DFT results

Fe on Ga's site next to S on N's site in wurtzite GaN (space group P63mc) (charge 0, spin 2, about Cs symmetry, nucleus: Ga with 4 N at 1.91 to 1.97 Å, 3.15 Å from the atom with the most spin, mean of 2 alike) was studied in HSE06, where its ⁶⁹Ga quadrupolar coupling constant C_Q equals -10.2 MHz, its EFG asymmetry parameter η equals 0.84, its Voronoi spin population of the atom equals 0.008 electrons, its N_s↑ − N_s↓ in the atom's PAW sphere equals 0.003 electrons, its p-projected spin magnetization within the atom's PAW sphere equals 0.004 electrons and its d-projected spin magnetization within the atom's PAW sphere equals 0.003 electrons.